r2SCAN meta-GGA run on Al4Si4C7 (R-3m) finished: electronic part of the relative permittivity at the r²SCAN level = 6.96
r2SCAN meta-GGA run on LuThO₃F (R3̄m) finished: electronic part of the relative permittivity at the r²SCAN level = 3.90
r²SCAN+U run on Na₅MnOF₅ (R3m) finished: K_0 = 58 GPa
r2SCAN meta-GGA run on MgNb2Si (Fmm2) finished: formation energy = -0.43 eV per atom
r2SCAN meta-GGA run on Ta₃Be₁₆C₁₀ (P4/mmm) finished: total magnetic moment per atom = 0.00 μB/atom
r²SCAN+rVV10 run on Ti2Ta3Nb4WS16 (P-6m2) (remark: the magnetic order is undecided) finished: total magnetic moment per atom = 0.06 μB/atom
r²SCAN+rVV10 run on LiCdBi (F4̄3m) finished: crystal density = 7.02 g/cm^3, cohesive energy E_c = 2.11 eV per atom, density of states at the Fermi energy = 0.022 per eV per atom
r2SCAN meta-GGA run on Nb4V3Mn11 (P-3m1), (10-13) surface finished: E_surf = 2.36 J m⁻²